According to rev-vdW-DF2//r²SCAN+rVV10, the reaction O-[C5H13O2Si]* + MoO2Cl2 → O-MoO2Cl* + [C5H13O2Si]Cl at a full inhibitor layer of trimethoxy(propyl)silane (bound by Si(nPr)(OMe)3 + H* → SiC5H13O2* + CH4O; 0.7 per nm²) on model SiOCH: methylated a-SiO2, 2.8 Si-CH3 nm⁻², 1.4 OH nm⁻² (surface cell area 1.45 nm²) (remark: not checked against measurements; one patch of a glass that a learned potential made; the slab may have a lower form) has a saddle-point energy relative to the isolated reactants of 0.91 eV, a reaction barrier from the adsorbed state of 1.34 eV, a final-state energy with products adsorbed, relative to reactants at infinite separation of 0.01 eV and a reaction energy to the fully separated products, referenced to the separated reactants of 0.63 eV.
At the harmonic transition-state theory on r²SCAN+rVV10//rev-vdW-DF2 level, loss of one H atom from adsorbed N(CH3)2 to the surface, forming CH3NCH2* and H*, on Al-terminated Al3Ta(110) (remark: the same calculation in rev-vdW-DF2 missed its lab check on barriers) shows a decadic logarithm of the forward rate coefficient in s⁻¹ at 200 °C of -1.3, a decadic logarithm of the forward rate coefficient in s⁻¹ at 300 °C of 1.3, a decadic logarithm of the forward rate coefficient in s⁻¹ at 400 °C of 3.1 and a log10 of the reverse reaction rate per site in s⁻¹ at unit coverages and 300 °C of 9.6.
At the r2SCAN meta-GGA level, an O atom (bonded to 3 In and 1 Zn; 3.01 Å from the defect) at interstitial H (charge +1; as a hydroxyl; nearest metals In at 2.6 Å, Zn at 2.7 Å, In at 2.7 Å, In at 2.7 Å and In at 2.8 Å) in amorphous In-Ga-Zn oxide (In:Ga:Zn = 2:1:2) (remark: such values missed their lab check; a learned potential made the glass) shows a NQCC C_Q for ¹⁷O of -2.30 MHz and an EFG tensor asymmetry of 0.86.
At the HSE06 on r²SCAN geometries level, an O atom (of a hydroxyl; neighbours Ga at 1.86 Å (which has 4 O), In at 2.13 Å (5 O); H at 0.973 Å; 0.97 Å from the defect) at interstitial H (charge +1; as a hydroxyl; nearest metals Ga at 2.3 Å, Zn at 2.7 Å, In at 2.7 Å, Ga at 2.9 Å and In at 2.9 Å) in amorphous indium gallium zinc oxide with an atomic ratio of In:Ga:Zn = 1:3:2 (remark: such values missed their lab check; a learned potential made the glass) shows a NQCC C_Q for ¹⁷O of 7.34 MHz and an EFG tensor asymmetry of 0.73.